Compound  Symmetry  System  Functional  Remark  Highest-frequency Γ mode without LO–TO splitting [cm-1]
AuCu3-type ScIn3  Pm-3m  on the lattice of YIn3  PET-OMAD-S (machine-learned potential)  without LO-TO splitting  158